First-principles data

An I atom (bonded to Si) of intact adsorbed SiH2I2 on hydroxylated (0001) surface of wurtzite ZnO with 5.6 bridging OH groups per nm² (adsorption density 0.92 nm⁻²) was studied in PBEsol ΔSCF on r2SCAN+rVV10 geometries (remark: its lab check passed, but had no case like this; the slab has an unscreened polarization field; the slab's own field lowers the top's lines by roughly 0.2 eV against the substrate's; at best metastable, as a reacted form is lower; a bond of the surface opens), where its I 3d5/2 binding energy (referenced to the vacuum level of the adsorbate-free surface, calibrated to one measured line) equals 623.34 eV.

Within PBEsol ΔSCF on r2SCAN+rVV10 geometries, an I atom (bonded to Ti, and to Ti of the surface; one of 4 alike) of intact adsorbed TiI4 on bare C54-TiSi2(001) (coverage 0.64 per nm²) (remark: its lab check passed, but had no case like this; the thin slab distorts; the surface is metastable, as it has a lower form; partly dissociated, with a bond stretched by over 18%) is found to have a BE(I 3d5/2) relative to the Fermi edge with single-line experimental calibration of 619.65 eV.

An I atom (bonded to In; accepting an H bond from O; one of 3 alike) of intact adsorbed InI3 on α-cristobalite SiO2(101) with 4.9 single silanols per nm² (coverage 0.61 per nm²) was studied in HSE06 ΔSCF on r2SCAN+rVV10 geometries (remark: its lab check passed, but had no case like this), where its I 3d5/2 binding energy (referenced to the vacuum level of the adsorbate-free surface, calibrated to one measured line) equals 625.53 eV.

An I atom (bonded to Ti of the surface) of reacted SiI4 (split into I3Si (on Ti) and I (on Ti)) on bare TiN (100) substrate (adsorption density 0.86 nm⁻²) was studied in PBEsol ΔSCF on r2SCAN+rVV10 geometries (remark: its lab check passed, but had no case like this; other products may be lower), where its BE(I 3d5/2) relative to the Fermi edge with single-line experimental calibration equals 618.92 eV.